Relaxed structures from a DFT study of interstitial C near the interface of Al2O3 on 4H-SiC(0001)

They can include metastable forms and reference structures, such as a clean host or a free molecule. Learned potentials proposed many of the starting structures, and made any amorphous part.

A periodic cell (Al50C76H4O81Si75, charge -2), relaxed in r2SCAN:
286
Lattice="11.0974 0 0 -0.4268 11.0892 0 0.2194 0.2714 24.2736" pbc="T T T"
C 8.156 0.796 0.115
C 10.309 3.077 0.202
C 7.297 3.754 0.207
C 4.263 4.441 0.168
C 6.463 6.662 0.213
C 0.411 8.206 0.206
C 8.655 8.914 0.237
C 5.557 9.631 0.175
C 0.035 0.086 0.289
C 5.156 1.52 0.313
C 3.399 7.52 0.284
C 2.566 10.479 0.282
C 2.196 2.335 0.363
C 1.271 5.235 0.357
C 9.437 5.983 0.418
Si 6.465 0.267 0.795
Si 8.586 2.521 0.776
Si 5.591 3.275 0.833
Si 4.716 6.195 0.755
Si 6.87 8.406 0.778
Si 8.976 10.681 0.842
Si 0.44 1.838 0.869
Si 7.708 5.455 0.893
Si 1.676 7.015 0.862
Si 3.899 9.211 0.901
Si 0.851 9.896 0.879
Si 3.471 1.074 0.976
Si 2.618 4.056 0.986
Si 10.683 4.739 1.03
Si 9.887 7.704 0.979
C 6.45 0.301 2.717
C 8.583 2.526 2.712
C 5.584 3.276 2.74
C 4.716 6.232 2.698
C 6.885 8.444 2.704
C 9.003 10.669 2.745
C 3.454 1.063 2.82
C 0.474 1.806 2.766
C 2.599 4.03 2.835
C 7.713 5.478 2.78
C 1.728 6.969 2.77
C 9.859 7.71 2.835
C 3.87 9.21 2.775
C 0.895 9.927 2.771
C 10.699 4.744 2.865
Si 1.737 0.561 3.412
Si 9.851 1.305 3.382
Si 6.875 2.034 3.354
Si 3.894 2.795 3.427
Si 0.891 3.516 3.45
Si 8.978 4.24 3.421
Si 5.999 5.003 3.381
Si 3.028 5.765 3.41
Si 8.139 7.211 3.402
Si 5.166 7.954 3.356
Si 2.166 8.695 3.409
Si 10.28 9.444 3.413
Si 7.297 10.166 3.371
Si 4.325 10.916 3.409
Si 0.039 6.481 3.454
C 1.742 0.561 5.298
C 9.855 1.307 5.279
C 6.867 2.04 5.259
C 3.885 2.786 5.306
C 0.896 3.517 5.324
C 8.992 4.254 5.306
C 6.004 5.007 5.278
C 3.03 5.753 5.303
C 0.041 6.478 5.327
C 8.14 7.219 5.293
C 5.16 7.958 5.266
C 2.17 8.694 5.299
C 10.283 9.444 5.299
C 7.293 10.169 5.27
C 4.309 10.915 5.292
Si 6.445 0.316 5.906
Si 3.452 1.056 5.924
Si 0.464 1.789 5.932
Si 8.567 2.529 5.915
Si 5.597 3.28 5.911
Si 2.607 4.022 5.936
Si 10.705 4.75 5.942
Si 7.713 5.496 5.923
Si 4.739 6.241 5.929
Si 1.748 6.973 5.948
Si 9.85 7.716 5.929
Si 6.862 8.45 5.923
Si 3.879 9.189 5.925
Si 0.893 9.924 5.936
Si 8.997 10.671 5.916
C 6.435 0.318 7.781
C 3.449 1.06 7.799
C 0.47 1.787 7.808
C 8.566 2.531 7.796
C 5.601 3.287 7.788
C 2.609 4.022 7.812
C 10.71 4.749 7.82
C 7.726 5.5 7.8
C 4.744 6.242 7.815
C 1.747 6.967 7.827
C 9.851 7.716 7.799
C 6.859 8.453 7.806
C 3.869 9.193 7.813
C 0.895 9.916 7.817
C 8.996 10.672 7.794
Si 8.133 0.803 8.428
Si 5.161 1.562 8.417
Si 2.182 2.298 8.446
Si 10.276 3.014 8.432
Si 7.304 3.784 8.441
Si 4.323 4.514 8.449
Si 9.431 5.999 8.447
Si 5.579 9.686 8.45
Si 10.711 11.144 8.441
Si 1.325 5.239 8.463
Si 6.455 6.728 8.479
Si 3.457 7.463 8.463
Si 0.455 8.19 8.466
Si 8.567 8.944 8.453
Si 2.592 10.437 8.472
C 8.116 0.795 10.318
C 5.159 1.584 10.275
C 2.184 2.313 10.332
C 10.266 2.999 10.305
C 7.32 3.79 10.338
C 4.33 4.511 10.331
C 9.45 6.007 10.318
C 8.557 8.949 10.314
C 5.543 9.707 10.326
C 10.716 11.131 10.321
C 1.326 5.224 10.359
C 6.471 6.713 10.367
C 3.445 7.457 10.351
C 0.455 8.172 10.36
C 2.58 10.46 10.381
Si 6.386 0.337 10.924
Si 0.477 1.78 10.893
Si 8.555 2.51 10.896
Si 5.621 3.285 10.927
Si 10.695 4.735 10.943
Si 3.849 9.183 10.94
Si 8.985 10.652 10.9
Si 3.476 1.126 11.011
Si 2.63 4.026 10.963
Si 7.777 5.513 11.001
Si 4.763 6.25 10.998
Si 1.739 6.936 10.981
Si 9.817 7.734 10.988
Si 0.885 9.888 10.985
Si 6.788 8.47 11.078
H 0.514 1.731 12.364
O 10.605 4.652 12.526
H 4.637 6.128 12.469
O 9.079 10.708 12.535
O 6.188 0.42 12.557
O 3.585 1.369 12.625
O 8.472 2.45 12.556
O 5.675 3.215 12.584
O 2.789 4.06 12.628
O 8.017 5.547 12.64
O 1.799 6.882 12.636
O 3.696 9.237 12.581
O 0.827 9.631 12.624
O 9.673 7.852 12.666
C 6.58 8.213 12.817
Al 8.034 7.183 13.498
Al 4.774 10.322 13.479
Al 4.12 2.875 13.575
Al 9.389 4.031 13.646
Al 9.629 1.012 13.743
Al 1.911 8.421 13.749
Al 10.144 9.397 13.717
Al 6.944 2.291 13.816
O 6.165 9.233 13.788
Al 2.594 5.383 13.946
O 10.388 2.571 14.104
O 10.549 11.08 14.382
O 8.005 0.854 14.532
O 7.823 3.689 14.628
O 5.34 2.099 14.735
O 3.984 4.389 14.718
O 8.587 9.162 14.72
O 2.594 9.943 14.688
O 2.841 7.036 14.751
O 0.329 8.567 14.799
O 2.044 1.675 14.945
Al 1.154 11.075 14.888
O 1.311 4.525 14.977
Al 7.092 10.283 14.971
Al 0.732 2.797 15.069
O 9.832 5.105 15.068
O 7.842 6.758 15.259
O 5.041 10.652 15.262
Al 8.039 5.038 15.782
Al 0.18 5.445 16.005
Al 3.753 9.627 16.117
Al 5.059 1.159 16.227
Al 8.168 8.284 16.269
Al 4.535 4.292 16.386
Al 2.879 7.12 16.51
O 10.926 2.38 16.62
Al 0.377 8.556 16.628
O 0.579 10.64 16.611
O 1.004 6.833 16.696
O 7.242 9.829 16.736
O 6.34 4.345 16.776
O 4.54 8.011 16.795
O 2.295 8.823 16.958
O 4.191 2.683 17.083
O 3.436 11.12 17.105
O 9.707 8.406 17.161
O 6.466 1.233 17.285
O 3.332 5.484 17.258
O 9.01 5.087 17.351
Al 0.224 0.932 17.523
O 0.425 4.631 17.647
O 7.291 7.354 17.707
Al 6.851 2.888 17.77
Al 10.08 3.558 17.786
Al 1.883 10.427 17.891
O 8.553 2.685 18.174
Al 5.664 7.853 18.17
O 1.81 1.103 18.378
Al 1.953 5.126 18.393
Al 8.68 6.483 18.374
Al 6.96 10.569 18.394
Al 3.331 2.041 18.456
O 9.621 11.241 18.492
O 0.519 9.101 18.641
O 5.489 9.559 18.822
Al 9.809 9.184 18.933
O 10.674 2.587 19.25
O 2.46 3.51 19.168
Al 9.156 1.479 19.432
O 6.149 3.497 19.4
O 2.641 10.004 19.411
O 4.568 1.196 19.537
O 5.367 6.517 19.512
O 9.762 7.335 19.46
O 8.059 9.458 19.463
O 7.366 0.889 19.671
O 1.683 6.401 19.657
Al 4.264 10.496 19.658
O 8.152 5.514 19.776
Al 1.707 8.429 19.838
Al 6.478 5.154 19.928
Al 1.088 2.795 20.064
Al 5.953 2.048 20.447
O 3.276 8.095 20.653
Al 9.413 6.333 20.928
O 10.117 9.744 20.887
O 1.54 1.343 21.049
Al 4.404 6.902 21.026
O 9.635 1.185 21.226
O 0.722 4.143 21.166
Al 8.421 9.239 21.258
Al 1.513 5.798 21.393
O 4.468 10.307 21.427
Al 11.164 0.253 21.483
O 1.288 9.159 21.53
O 4.457 2.564 21.641
O 3.43 5.467 21.59
O 11.022 6.857 21.719
O 8.228 7.452 21.666
O 7.212 2.377 21.83
O 6.451 5.183 21.78
O 5.675 7.897 21.862
O 9.262 4.722 22.021
Al 2.97 9.342 22.033
O 7.233 10.379 21.974
Al 3.019 1.448 22.101
Al 8.249 0.96 22.362
Al 7.66 3.991 22.512
Al -0.056 8.528 22.533
Al 5.715 9.618 22.479
Al 3.947 4.066 22.605
Al 6.858 6.821 22.553
Al 10.86 4.18 22.695
O 2.749 10.976 23.04
O 0.372 0.335 23.142
O 3.469 8.07 23.141
O 9.339 9.148 23.092
O 2.601 2.82 23.164
O 1.22 5.261 23.2
H 5.352 1.788 23.493
H 9.71 6.293 23.604

A periodic cell (Al50C76H4O81Si75, charge -1, net moment 1 μB), relaxed in r2SCAN:
286
Lattice="11.0974 0 0 -0.4268 11.0892 0 0.2194 0.2714 24.2736" pbc="T T T"
C 8.157 0.794 0.116
C 10.309 3.075 0.205
C 7.298 3.753 0.211
C 4.264 4.44 0.17
C 6.464 6.661 0.214
C 0.413 8.205 0.205
C 8.656 8.914 0.234
C 5.559 9.63 0.177
C 0.037 0.084 0.29
C 5.156 1.518 0.314
C 3.401 7.516 0.288
C 2.568 10.477 0.287
C 2.197 2.333 0.364
C 1.271 5.234 0.359
C 9.438 5.982 0.419
Si 6.466 0.266 0.794
Si 8.587 2.519 0.777
Si 5.591 3.273 0.833
Si 4.717 6.192 0.755
Si 6.871 8.405 0.776
Si 8.977 10.679 0.841
Si 0.44 1.836 0.869
Si 7.709 5.454 0.893
Si 1.676 7.014 0.863
Si 3.9 9.209 0.902
Si 0.852 9.894 0.88
Si 3.472 1.073 0.978
Si 2.618 4.054 0.986
Si 10.682 4.738 1.032
Si 9.887 7.704 0.976
C 6.448 0.3 2.719
C 8.581 2.524 2.715
C 5.582 3.274 2.742
C 4.714 6.23 2.699
C 6.884 8.443 2.705
C 9.001 10.667 2.746
C 3.451 1.063 2.822
C 0.47 1.805 2.768
C 2.596 4.028 2.836
C 7.71 5.477 2.781
C 1.724 6.968 2.772
C 9.856 7.71 2.835
C 3.868 9.208 2.777
C 0.892 9.926 2.773
C 10.696 4.743 2.868
Si 1.734 0.56 3.41
Si 9.848 1.304 3.382
Si 6.872 2.033 3.353
Si 3.891 2.794 3.425
Si 0.888 3.514 3.449
Si 8.975 4.239 3.421
Si 5.997 5.002 3.378
Si 3.024 5.763 3.406
Si 8.136 7.209 3.399
Si 5.164 7.952 3.351
Si 2.163 8.693 3.406
Si 10.276 9.443 3.412
Si 7.295 10.165 3.368
Si 4.323 10.915 3.406
Si 0.034 6.48 3.452
C 1.737 0.56 5.3
C 9.849 1.305 5.286
C 6.862 2.039 5.262
C 3.88 2.786 5.308
C 0.889 3.516 5.326
C 8.985 4.253 5.309
C 5.999 5.005 5.278
C 3.022 5.75 5.301
C 0.031 6.478 5.33
C 8.135 7.218 5.295
C 5.155 7.957 5.265
C 2.164 8.693 5.299
C 10.277 9.443 5.302
C 7.289 10.168 5.272
C 4.305 10.915 5.293
Si 6.44 0.316 5.902
Si 3.447 1.056 5.92
Si 0.459 1.788 5.931
Si 8.56 2.529 5.916
Si 5.592 3.279 5.908
Si 2.599 4.021 5.931
Si 10.698 4.748 5.94
Si 7.707 5.494 5.919
Si 4.731 6.238 5.917
Si 1.739 6.971 5.939
Si 9.842 7.717 5.928
Si 6.856 8.449 5.913
Si 3.874 9.189 5.915
Si 0.888 9.924 5.93
Si 8.991 10.668 5.915
C 6.429 0.319 7.784
C 3.443 1.06 7.8
C 0.462 1.787 7.811
C 8.557 2.531 7.802
C 5.595 3.286 7.791
C 2.598 4.019 7.813
C 10.7 4.748 7.822
C 7.716 5.5 7.804
C 4.731 6.238 7.808
C 1.734 6.963 7.821
C 9.84 7.72 7.808
C 6.848 8.453 7.804
C 3.862 9.193 7.808
C 0.888 9.916 7.815
C 8.988 10.667 7.804
Si 8.126 0.805 8.429
Si 5.153 1.562 8.415
Si 2.174 2.295 8.446
Si 10.268 3.013 8.431
Si 7.296 3.784 8.447
Si 4.311 4.507 8.436
Si 9.422 5.997 8.446
Si 3.441 7.462 8.439
Si 8.55 8.942 8.449
Si 5.569 9.689 8.435
Si 10.706 11.144 8.437
Si 1.314 5.236 8.461
Si 6.44 6.725 8.457
Si 0.45 8.191 8.457
Si 2.584 10.437 8.461
C 8.108 0.796 10.324
C 5.152 1.582 10.275
C 2.177 2.306 10.341
C 10.259 2.997 10.307
C 4.314 4.49 10.33
C 9.438 6.007 10.321
C 3.421 7.459 10.327
C 8.534 8.945 10.344
C 5.539 9.701 10.326
C 10.708 11.126 10.32
C 7.311 3.798 10.355
C 1.314 5.22 10.364
C 6.451 6.72 10.356
C 0.446 8.175 10.353
C 2.574 10.458 10.373
Si 6.377 0.343 10.928
Si 0.467 1.777 10.894
Si 8.551 2.514 10.903
Si 5.616 3.277 10.939
Si 10.681 4.731 10.944
Si 4.727 6.227 10.928
Si 3.83 9.183 10.915
Si 8.983 10.666 10.906
Si 3.471 1.118 11.009
Si 2.612 4.018 10.971
Si 7.767 5.524 11.018
Si 1.724 6.934 10.977
Si 9.824 7.724 10.98
Si 6.801 8.468 10.995
Si 0.881 9.889 10.979
H 0.497 1.72 12.366
O 10.576 4.657 12.526
O 9.079 10.698 12.542
O 6.181 0.419 12.56
O 3.597 1.321 12.631
O 8.479 2.441 12.563
O 5.663 3.203 12.593
O 2.791 4.051 12.636
O 1.796 6.89 12.628
O 3.735 9.188 12.558
O 0.84 9.639 12.619
O 7.983 5.634 12.65
O 9.692 7.871 12.659
C 6.594 8.199 12.839
H 5.793 7.439 12.876
Al 4.708 10.36 13.486
Al 4.11 2.843 13.594
Al 8.153 7.241 13.562
Al 9.637 1.011 13.748
Al 9.408 4.014 13.675
Al 1.937 8.411 13.741
O 6.169 9.252 13.735
Al 10.186 9.413 13.712
Al 6.948 2.28 13.819
Al 2.598 5.355 13.97
O 10.403 2.565 14.117
O 10.562 11.082 14.384
O 8.014 0.837 14.528
O 7.83 3.685 14.621
O 2.664 9.955 14.647
O 5.344 2.07 14.737
O 3.991 4.368 14.727
O 2.869 7.02 14.738
O 8.584 9.088 14.671
O 0.37 8.592 14.793
O 2.075 1.677 14.912
Al 1.183 11.071 14.882
O 1.309 4.517 14.985
Al 7.078 10.276 14.967
Al 0.752 2.785 15.078
O 9.832 5.123 15.064
O 7.826 6.75 15.274
O 5.091 10.63 15.262
Al 8.029 5.027 15.793
Al 0.178 5.441 16.018
Al 3.791 9.61 16.121
Al 5.081 1.149 16.244
Al 8.178 8.276 16.288
Al 4.547 4.282 16.399
Al 2.891 7.111 16.504
O 10.957 2.374 16.625
Al 0.398 8.559 16.633
O 0.612 10.65 16.601
O 1.016 6.834 16.677
O 7.271 9.823 16.719
O 6.357 4.331 16.773
O 4.562 7.995 16.791
O 2.316 8.821 16.924
O 4.212 2.672 17.095
O 9.727 8.424 17.142
O 3.465 11.105 17.084
O 6.498 1.219 17.284
O 9.022 5.076 17.348
O 3.34 5.475 17.256
Al 0.252 0.932 17.541
O 0.435 4.633 17.654
O 7.305 7.349 17.715
Al 6.871 2.876 17.786
Al 10.1 3.549 17.795
Al 1.914 10.426 17.878
O 8.575 2.678 18.178
Al 5.675 7.842 18.183
O 1.847 1.092 18.375
Al 1.966 5.121 18.404
Al 8.682 6.46 18.385
Al 6.974 10.57 18.388
Al 3.35 2.048 18.48
O 9.644 11.231 18.49
O 0.539 9.092 18.623
O 5.504 9.557 18.809
Al 9.824 9.182 18.929
O 10.703 2.565 19.242
O 2.471 3.509 19.177
Al 9.174 1.465 19.437
O 6.157 3.491 19.401
O 9.77 7.327 19.448
O 2.668 9.982 19.388
O 4.587 1.187 19.536
O 5.373 6.513 19.517
O 8.07 9.457 19.452
O 7.381 0.887 19.668
O 1.692 6.399 19.655
Al 4.282 10.486 19.663
O 8.158 5.5 19.782
Al 1.717 8.428 19.84
Al 6.482 5.147 19.94
Al 1.099 2.796 20.082
Al 5.965 2.043 20.456
O 3.275 8.088 20.667
Al 9.424 6.334 20.93
O 10.124 9.736 20.879
O 1.554 1.337 21.049
Al 4.408 6.899 21.038
O 9.649 1.177 21.226
O 0.722 4.147 21.168
Al 8.425 9.238 21.252
Al 1.521 5.8 21.397
O 4.473 10.301 21.429
Al 11.179 0.242 21.483
O 1.292 9.178 21.525
O 4.463 2.558 21.64
O 3.434 5.461 21.591
O 11.033 6.864 21.714
O 8.233 7.452 21.658
O 7.224 2.375 21.831
O 6.455 5.181 21.785
O 5.68 7.896 21.865
O 9.268 4.726 22.025
Al 2.975 9.339 22.042
O 7.238 10.378 21.969
Al 3.027 1.442 22.109
Al 8.26 0.956 22.364
Al 7.667 3.99 22.516
Al -0.049 8.532 22.531
Al 5.723 9.617 22.482
Al 3.952 4.062 22.607
Al 6.866 6.821 22.554
Al 10.862 4.18 22.7
O 2.758 10.971 23.046
O 0.379 0.332 23.143
O 3.468 8.061 23.145
O 9.342 9.15 23.089
O 2.605 2.817 23.165
O 1.22 5.261 23.202
H 5.353 1.786 23.494
H 9.71 6.292 23.606

A periodic cell (Al50C76H4O81Si75), relaxed in r2SCAN:
286
Lattice="11.0974 0 0 -0.4268 11.0892 0 0.2194 0.2714 24.2736" pbc="T T T"
C 8.158 0.795 0.116
C 10.31 3.077 0.205
C 7.3 3.754 0.21
C 4.265 4.441 0.17
C 6.465 6.662 0.214
C 0.415 8.207 0.204
C 8.657 8.916 0.233
C 5.56 9.631 0.177
C 0.039 0.085 0.29
C 5.157 1.52 0.315
C 3.402 7.518 0.293
C 2.571 10.478 0.289
C 2.198 2.334 0.364
C 1.272 5.235 0.358
C 9.438 5.984 0.419
Si 6.466 0.267 0.79
Si 8.588 2.52 0.773
Si 5.593 3.276 0.829
Si 4.719 6.194 0.752
Si 6.872 8.407 0.772
Si 8.978 10.681 0.838
Si 0.441 1.838 0.866
Si 7.71 5.455 0.889
Si 1.677 7.015 0.859
Si 3.901 9.211 0.902
Si 0.853 9.896 0.877
Si 3.473 1.075 0.977
Si 2.619 4.056 0.982
Si 10.683 4.74 1.028
Si 9.889 7.706 0.972
C 6.447 0.303 2.719
C 8.58 2.527 2.716
C 5.582 3.277 2.743
C 4.714 6.232 2.701
C 6.884 8.446 2.705
C 9.001 10.671 2.746
C 3.451 1.066 2.823
C 0.47 1.808 2.768
C 2.595 4.031 2.836
C 7.71 5.479 2.782
C 1.723 6.971 2.772
C 9.857 7.713 2.833
C 3.868 9.211 2.779
C 0.892 9.929 2.773
C 10.696 4.746 2.867
Si 6.872 2.036 3.348
Si 5.164 7.956 3.345
Si 1.734 0.563 3.406
Si 9.847 1.306 3.378
Si 3.891 2.797 3.42
Si 0.887 3.517 3.443
Si 8.975 4.24 3.414
Si 5.996 5.004 3.372
Si 3.023 5.766 3.4
Si 0.033 6.483 3.446
Si 8.137 7.213 3.392
Si 2.162 8.697 3.4
Si 10.276 9.447 3.407
Si 7.295 10.17 3.362
Si 4.322 10.92 3.402
C 1.736 0.565 5.299
C 9.847 1.309 5.286
C 6.861 2.043 5.262
C 3.879 2.79 5.308
C 0.888 3.52 5.325
C 8.985 4.255 5.308
C 5.998 5.009 5.28
C 3.021 5.755 5.303
C 0.028 6.481 5.328
C 8.134 7.222 5.291
C 5.154 7.961 5.267
C 2.162 8.697 5.297
C 10.274 9.448 5.301
C 7.288 10.175 5.27
C 4.304 10.921 5.292
Si 6.438 0.321 5.896
Si 3.444 1.061 5.915
Si 0.457 1.792 5.926
Si 8.559 2.532 5.912
Si 5.591 3.28 5.899
Si 2.596 4.022 5.921
Si 10.696 4.752 5.934
Si 7.71 5.497 5.906
Si 4.73 6.242 5.902
Si 1.733 6.977 5.926
Si 9.84 7.723 5.921
Si 6.858 8.457 5.898
Si 3.87 9.197 5.901
Si 0.884 9.93 5.924
Si 8.99 10.674 5.911
C 6.426 0.324 7.782
C 3.44 1.067 7.8
C 0.459 1.792 7.811
C 8.553 2.535 7.803
C 5.594 3.286 7.792
C 2.592 4.022 7.813
C 10.697 4.752 7.82
C 7.72 5.502 7.798
C 4.729 6.243 7.821
C 1.724 6.969 7.817
C 9.836 7.726 7.806
C 6.85 8.465 7.796
C 3.858 9.204 7.803
C 0.884 9.923 7.813
C 8.985 10.675 7.805
Si 8.122 0.809 8.431
Si 5.15 1.561 8.415
Si 2.167 2.296 8.446
Si 10.264 3.017 8.431
Si 7.297 3.786 8.445
Si 4.302 4.488 8.401
Si 9.426 6.004 8.443
Si 6.468 6.741 8.409
Si 3.418 7.486 8.396
Si 8.552 8.953 8.446
Si 5.568 9.698 8.426
Si 10.702 11.151 8.435
Si 1.305 5.24 8.457
Si 0.441 8.202 8.452
Si 2.576 10.448 8.456
C 8.1 0.799 10.329
C 5.147 1.591 10.278
C 2.175 2.318 10.343
C 10.253 3.001 10.307
C 4.311 4.498 10.343
C 9.432 6.014 10.318
C 6.462 6.733 10.341
C 3.412 7.468 10.319
C 0.442 8.183 10.348
C 8.527 8.95 10.345
C 5.534 9.706 10.315
C 10.705 11.133 10.319
C 7.308 3.804 10.356
C 1.304 5.227 10.362
C 2.571 10.464 10.369
Si 4.736 6.246 10.533
Si 6.368 0.345 10.938
Si 0.462 1.782 10.898
Si 8.549 2.514 10.911
Si 10.669 4.732 10.946
Si 3.833 9.204 10.91
Si 8.98 10.673 10.91
Si 3.466 1.126 11.011
Si 5.627 3.273 10.952
Si 2.588 4.028 10.985
Si 7.775 5.519 11.021
Si 1.699 6.937 10.978
Si 9.819 7.73 10.983
Si 6.794 8.49 10.998
Si 0.877 9.897 10.98
H 0.499 1.729 12.368
O 10.562 4.66 12.526
O 3.729 9.164 12.543
O 9.079 10.698 12.543
O 6.147 0.392 12.562
O 3.585 1.326 12.63
O 8.471 2.444 12.566
O 5.652 3.209 12.601
O 2.798 4.08 12.639
O 7.954 5.659 12.642
O 1.798 6.911 12.615
O 0.843 9.648 12.617
O 9.69 7.873 12.657
C 6.565 8.19 12.837
H 5.771 7.421 12.864
Al 4.662 10.348 13.512
Al 4.106 2.821 13.616
Al 8.144 7.26 13.575
Al 9.418 4.002 13.693
Al 1.946 8.409 13.738
O 6.138 9.232 13.736
Al 10.189 9.411 13.717
Al 9.637 0.998 13.762
Al 6.954 2.279 13.84
Al 2.584 5.319 14.025
O 10.406 2.553 14.119
O 10.563 11.075 14.389
O 8.008 0.826 14.523
O 7.832 3.686 14.623
O 2.709 9.959 14.626
O 5.347 2.055 14.739
O 3.989 4.347 14.742
O 2.872 6.997 14.732
O 8.572 9.068 14.655
O 0.391 8.611 14.791
O 2.083 1.67 14.898
Al 1.189 11.06 14.886
O 1.294 4.497 15.005
Al 7.055 10.268 14.971
Al 0.75 2.764 15.093
O 9.83 5.126 15.06
O 7.815 6.745 15.275
O 5.11 10.624 15.275
Al 8.027 5.027 15.8
Al 0.162 5.433 16.041
Al 3.812 9.602 16.139
Al 5.09 1.147 16.258
Al 8.178 8.269 16.293
Al 4.553 4.277 16.418
Al 2.891 7.105 16.504
O 10.958 2.364 16.63
Al 0.403 8.558 16.637
O 0.621 10.654 16.601
O 1.015 6.83 16.666
O 7.278 9.817 16.718
O 6.365 4.328 16.777
O 4.566 7.984 16.793
O 2.32 8.819 16.904
O 4.217 2.664 17.101
O 9.732 8.423 17.133
O 3.473 11.1 17.082
O 6.512 1.224 17.281
O 9.037 5.074 17.345
O 3.34 5.469 17.255
Al 0.257 0.931 17.562
O 0.44 4.627 17.668
O 7.31 7.341 17.716
Al 6.88 2.873 17.799
Al 10.108 3.54 17.81
Al 1.922 10.423 17.877
O 8.583 2.681 18.198
Al 5.68 7.832 18.189
O 1.86 1.083 18.38
Al 1.974 5.112 18.415
Al 8.685 6.452 18.389
Al 6.987 10.557 18.396
Al 3.358 2.044 18.491
O 9.643 11.216 18.491
O 0.545 9.086 18.617
O 5.509 9.549 18.805
Al 9.828 9.175 18.931
O 10.723 2.537 19.236
O 2.479 3.502 19.185
Al 9.178 1.453 19.444
O 6.157 3.487 19.405
O 9.776 7.32 19.445
O 2.684 9.961 19.375
O 4.595 1.178 19.537
O 5.374 6.507 19.518
O 8.073 9.444 19.453
O 7.386 0.877 19.668
O 1.698 6.396 19.652
Al 4.29 10.479 19.664
O 8.161 5.493 19.782
Al 1.719 8.424 19.843
Al 6.483 5.143 19.945
Al 1.108 2.79 20.091
Al 5.969 2.038 20.461
O 3.266 8.077 20.683
Al 9.43 6.331 20.93
O 10.126 9.727 20.879
Al 4.409 6.894 21.04
O 1.563 1.33 21.052
O 9.657 1.169 21.228
O 0.722 4.146 21.165
Al 8.427 9.233 21.255
Al 1.526 5.8 21.397
O 4.472 10.296 21.429
O 1.293 9.197 21.523
Al 10.763 11.321 21.484
O 4.469 2.553 21.642
O 3.437 5.456 21.591
O -0.055 6.868 21.71
O 8.238 7.447 21.659
O 7.23 2.372 21.83
O 6.457 5.177 21.788
O 5.682 7.893 21.865
O 9.272 4.725 22.026
Al 2.975 9.338 22.047
O 7.239 10.375 21.969
Al 3.034 1.439 22.112
Al 8.265 0.952 22.363
Al 7.672 3.987 22.515
Al -0.048 8.537 22.525
Al 5.724 9.614 22.481
Al 3.957 4.059 22.605
Al 6.869 6.818 22.553
Al 10.865 4.178 22.698
O 0.384 0.333 23.145
O 9.343 9.151 23.089
O 2.764 10.971 23.052
O 2.609 2.816 23.166
O 1.221 5.26 23.201
O 3.472 8.063 23.151
H 5.354 1.788 23.495
H 9.711 6.293 23.605
